Computed values

compound & system & theory & remark & result \\
\hline
gas-phase reaction TaCl2(OH)3 → TaCl2(OH)2 + OH & - & r²SCAN-D4//PBE0-D3(BJ) & not checked against measurements & BDE at 298 K 452.7 kJ mol⁻¹ \\
gas-phase reaction IrCp(CO)(OH2) → IrCp(OH2) + CO & - & PBE0-D3(BJ) & not checked against measurements & BDE at 298 K 291.1 kJ mol⁻¹; entropy change of the reaction at 298 K and 1 bar 176 J/(mol K) \\
gas-phase reaction BiBr2 → BiBr + Br & - & r²SCAN-D4//PBE0-D3(BJ) & not checked against measurements; spin-orbit coupling is treated only roughly & BDE at 298 K 218.6 kJ mol⁻¹ \\
gas-phase reaction W(CO)5(PEt3) → W(CO)4(PEt3) + CO & - & r²SCAN-D4//PBE0-D3(BJ) & this method missed its lab check & BDE at 298 K 202.2 kJ mol⁻¹ \\
gas-phase reaction Al(SMe)3 → Al(SMe)2 + SMe & - & CCSD(T)//PBE0-D3(BJ) & not checked against measurements & BDE at 298 K 367.3 kJ mol⁻¹ \\
gas-phase reaction SiF4(NHMe2) → SiF4 + HNMe2 & - & CCSD(T)//PBE0-D3(BJ) & not checked against measurements & BDE at 298 K 50.2 kJ mol⁻¹ \\
the gas-phase reaction BaMe2 → BaMe + Me & - & CCSD(T)//PBE0-D3(BJ) & not checked against measurements & BDE at 298 K 189.8 kJ mol⁻¹ \\
gas-phase reaction GaBr2 → GaBr + Br & - & ωB97M-V//PBE0-D3(BJ) & not checked against measurements & BDE at 298 K 137.1 kJ mol⁻¹; reaction Gibbs free energy at 298 K and 1 bar 106 kJ mol⁻¹; reaction Gibbs free energy at 500 K and 1 bar 85 kJ mol⁻¹; reaction Gibbs free energy at 700 K and 1 bar 63 kJ mol⁻¹ \\
gas-phase reaction MgCpPh → MgCp + Ph & - & ωB97M-V//PBE0-D3(BJ) & not checked against measurements & BDE at 298 K 320.4 kJ mol⁻¹; reaction Gibbs free energy at 298 K and 1 bar 277 kJ mol⁻¹; reaction Gibbs free energy at 500 K and 1 bar 245 kJ mol⁻¹; reaction Gibbs free energy at 700 K and 1 bar 213 kJ mol⁻¹ \\
the gas-phase reaction GaMe2(CH2tBu) → GaMe2 + CH2tBu & - & PBE0-D3(BJ) & not checked against measurements & BDE at 298 K 292.3 kJ mol⁻¹; entropy change of the reaction at 298 K and 1 bar 186 J/(mol K) \\
gas-phase reaction MgCp(OSiMe3) → MgCp + OSiMe3 & - & ωB97M-V//PBE0-D3(BJ) & not checked against measurements & BDE at 298 K 488.9 kJ mol⁻¹; reaction Gibbs free energy at 298 K and 1 bar 436 kJ mol⁻¹; reaction Gibbs free energy at 500 K and 1 bar 397 kJ mol⁻¹; reaction Gibbs free energy at 700 K and 1 bar 358 kJ mol⁻¹ \\
gas-phase reaction Ca(iPr-fmd)2 → Ca(iPr-fmd) + iPr-fmd & iPr-fmd: N,N'-diisopropylformamidinato & r²SCAN-D4//PBE0-D3(BJ) & not checked against measurements & BDE at 298 K 422.3 kJ mol⁻¹ \\
gas-phase reaction Ba(iPr-amd)2 → Ba(iPr-amd) + iPr-amd & iPr-amd: N,N'-diisopropylacetamidinato & PBE0-D3(BJ) & not checked against measurements & BDE at 298 K 375.1 kJ mol⁻¹; entropy change of the reaction at 298 K and 1 bar 231 J/(mol K) \\
the gas-phase reaction ZnMe(SiH3) → ZnMe + SiH3 & - & CCSD(T)//PBE0-D3(BJ) & - & BDE at 298 K 296.2 kJ mol⁻¹ \\
gas-phase reaction YCp2(OiPr) → YCp2 + OiPr & - & ωB97M-V//PBE0-D3(BJ) & not checked against measurements & BDE at 298 K 491.5 kJ mol⁻¹; reaction Gibbs free energy at 298 K and 1 bar 439 kJ mol⁻¹; reaction Gibbs free energy at 500 K and 1 bar 401 kJ mol⁻¹; reaction Gibbs free energy at 700 K and 1 bar 362 kJ mol⁻¹ \\
gas-phase reaction YCp3(C2H4) → YCp3 + C2H4 & - & PBE0-D3(BJ) & not checked against measurements & BDE at 298 K 17.9 kJ mol⁻¹; entropy change of the reaction at 298 K and 1 bar 132 J/(mol K) \\
the gas-phase reaction ZnCl(OCH2CF3) → ZnCl + OCH2CF3 & - & r²SCAN-D4//PBE0-D3(BJ) & not checked against measurements & BDE at 298 K 343.9 kJ mol⁻¹ \\
gas-phase reaction ZnCl2(thf) → ZnCl2 + THF & thf: tetrahydrofuran & CCSD(T)//PBE0-D3(BJ) & not checked against measurements & BDE at 298 K 87.2 kJ mol⁻¹ \\
gas-phase reaction Zr(SiH3)(NMe2)3 → Zr(NMe2)3 + SiH3 & - & r²SCAN-D4//PBE0-D3(BJ) & not checked against measurements & BDE at 298 K 262.8 kJ mol⁻¹ \\
the gas-phase reaction ZrMe(NMe2)3 → ZrMe(NMe2)2 + NMe2 & - & PBE0-D3(BJ) & not checked against measurements & BDE at 298 K 361.6 kJ mol⁻¹; entropy change of the reaction at 298 K and 1 bar 201 J/(mol K) \\
gas-phase reaction SnMe3(NMe2) → SnMe2(NMe2) + Me & - & ωB97M(2)//PBE0-D3(BJ) & - & BDE at 298 K 282.4 kJ mol⁻¹ \\
gas-phase reaction Zr(nPr)(NMe2)3 → Zr(NMe2)3 + nPr & - & CCSD(T)//PBE0-D3(BJ) & not checked against measurements & BDE at 298 K 291.3 kJ mol⁻¹ \\
gas-phase reaction GeCl2(NMe2)2 → GeCl2(NMe2) + NMe2 & - & CCSD(T)//PBE0-D3(BJ) & not checked against measurements & BDE at 298 K 310.8 kJ mol⁻¹ \\
gas-phase reaction SnMe3(nBu) → SnMe3 + nBu & - & CCSD(T)//PBE0-D3(BJ) & - & BDE at 298 K 283.3 kJ mol⁻¹ \\
gas-phase reaction ZnMe(NHtBu) → ZnMe + NHtBu & - & ωB97M(2)//PBE0-D3(BJ) & not checked against measurements & BDE at 298 K 338.9 kJ mol⁻¹ \\
gas-phase reaction BI2 → BI + I & - & r²SCAN-D4//PBE0-D3(BJ) & not checked against measurements & BDE at 298 K 242.9 kJ mol⁻¹ \\
gas-phase reaction AlMe2(OiPr) → AlMe2 + OiPr & - & ωB97M(2)//PBE0-D3(BJ) & not checked against measurements & BDE at 298 K 498.6 kJ mol⁻¹ \\
gas-phase reaction Hf(vinyl)(OMe)3 → Hf(OMe)3 + vinyl & - & ωB97M-V//PBE0-D3(BJ) & not checked against measurements & BDE at 298 K 359.9 kJ mol⁻¹; reaction Gibbs free energy at 298 K and 1 bar 300 kJ mol⁻¹; reaction Gibbs free energy at 500 K and 1 bar 257 kJ mol⁻¹; reaction Gibbs free energy at 700 K and 1 bar 215 kJ mol⁻¹ \\
the gas-phase reaction SiMe3(GeH3) → SiMe3 + GeH3 & - & PBE0-D3(BJ) & - & BDE at 298 K 306.7 kJ mol⁻¹; entropy change of the reaction at 298 K and 1 bar 164 J/(mol K) \\
gas-phase reaction Ti(NMe2)(OMe)3 → Ti(NMe2)(OMe)2 + OMe & - & r²SCAN-D4//PBE0-D3(BJ) & not checked against measurements & BDE at 298 K 397.2 kJ mol⁻¹ \\
gas-phase reaction Zr(NMe2)3(OSiH3) → Zr(NMe2)3 + OSiH3 & - & CCSD(T)//PBE0-D3(BJ) & not checked against measurements & BDE at 298 K 571.3 kJ mol⁻¹ \\
gas-phase reaction Pd(Me-amd)2 → Pd(Me-amd) + Me-amd & Me-amd: N,N'-dimethylacetamidinato & r²SCAN-D4//PBE0-D3(BJ) & not checked against measurements & BDE at 298 K 337.1 kJ mol⁻¹ \\